DFT results

Formula & Case & Functional & Quadrupolar coupling constant C_Q for nitrogen-14 [MHz] & N↑ − N↓ in the atom's Voronoi cell [electrons] \\
\hline
GaN & As_N–Ca_Ga, charge 0, spin 1/2, about C3v symmetry, nucleus: N with 3 Ga at 1.88 to 1.91 Å and 1 Ca at 2.19 Å, 3.52 Å from the atom with the most spin, mean of 3 alike & r²SCAN on HSE06 geometries & -2.94 & 0.025 \\